Simulation summary

Task: estimate the DFT-LDA result for a (111) superlattice composed of the perovskites CaTiO₃ and CaHfO₃ (cation planes per layer: 1/1, cell: stress-free, space group: P21/c, axes: pseudocubic a ≤ b ≤ c, T: 0 K, single domain, constant strain) (remark: the same calculation in r2SCAN+rVV10 missed its lab check; r2SCAN+rVV10 overestimates undoped CaTiO3's permittivity).
Answer: permittivity between fields of ±1 MV/cm (normal to the layers) 43.8, polarization induced by 1 MV/cm (normal to the layers) 3.79 μC/cm² and energy density stored at 1 MV/cm (normal to the layers) 1.89 J/cm³